Calculated properties

formula & space group & system & theory & density of states N(E) averaged over approximately E$_{F}$ ± 0.2 eV [states/eV per atom] & mean Fermi velocity ⟨v$_{F}$⟩ [10⁵ m/s] & total energy per atom referenced to zero strain [meV/atom] & average in-plane stress (tensile positive) [GPa] \\
\hline
TaGeSi & I4mm & +0.75% biaxial strain in the (001) plane & PBE & 0.289 & 7.558 & 1.801 & 2.516 \\